Compound	Symmetry	Method	Calculated VBM–CBM gap [eV]
C6H10O5	P21	hybrid DFT (HSE06)	6.42
orthorhombic C16H14O2	#18	hybrid DFT (HSE06)	4.24
monoclinic Be1 Cl1 I1	#12	hybrid DFT (HSE06)	5.78
Cs2CuCl7	I4/mmm	hybrid DFT (HSE06)	1.77